Simulation summary

At the vdW-DF-cx level, the Al1 As3 Ga5 N3(10-10) surface (#157) (16.0 Å film) shows a vacuum work function of 4.25 eV. At the HSE06 hybrid DFT level, Ru4 V1 Zr5 (#123) (remark: not the ground state; doubtful) shows a N(E) within ~0.2 eV of EF of 0.477 states/eV per atom. At the r2SCAN meta-GGA level, Al substituting for In (8-fold site) in IrIn3 (P42/mnm) (1 in 24) shows a N(E) within ~0.4 eV of EF of 0.266 states/eV per atom. At the HSE06 hybrid DFT level, the (110) surface of RuFeP4 (P2/m) (12.2 Å film) shows a calculated bandgap energy of 0.20 eV. At the HSEsol level, Al4 As3 In1 Sb2 (#5) shows a calculated direct gap Eg,dir of 1.882 eV. According to HSE06 hybrid DFT, a niobium-for-hafnium substitution in Hf1 Si2 (#15) (1 in 10) has an energy of substitution of 0.58 eV. At the PET-OMat-S (machine-learned potential) level, Ti2WCo3AlGe2 (Pm) shows a highest Γ-point phonon frequency of the simulation cell of 400.4 1/cm. According to DFT-LDA, a mercury-for-boron substitution (site 3 of 3) in B2 Be1 C2 (#59) (1 in 16) (remark: doubtful: the moment doesn't fit the electron count, so bands are partly filled on this k-mesh) has a cell spin magnetic moment of 0.809 μB and a largest on-site spin moment of 0.066 μB. According to DFT (PBEsol), a strontium-for-yttrium substitution (next to 1 Ni and 6 Pt) in Ni1 Pt2 Y3 (#11) (1 in 12) has a N(E) within ~0.4 eV of EF of 0.624 states/eV per atom. At the DFT (PBEsol) level, the Al5 Co1 Cu2 Ni2(110) surface (#99) (6.1 Å film) shows an E_surf of 1.63 J m⁻². At the DFT-LDA level, AgCu2O4 (C2/c) shows a N(E) within ~0.4 eV of EF of 0.429 states/eV per atom. At the HISS level, the B4 La3(100) surface (#71) (7.9 Å film) (remark: doubtful: it includes the strain energy of another functional's geometry) shows an E_surf of 1.45 J m⁻². According to DFT (PBEsol), the Cd2 Te3 Zn1(010) surface (#9) (20.2 Å film) has a calculated direct gap Eg,dir of 1.155 eV. According to vdW-DF2, the (100) surface of PbCdZn2Se4 (I-4) (15.3 Å film) has a valence band maximum below the vacuum level of 5.52 eV. At the vdW-DF-cx level, the (11-20) surface of LaMnSbO6 (P312) (7.7 Å film) shows an electron affinity of 4.64 eV. According to r2SCAN meta-GGA, the Al6 Cu1 Pt3(11-20) surface (#156) (8.4 Å film) (remark: doubtful) has a N(E) within ~0.2 eV of EF of 0.355 states/eV per atom.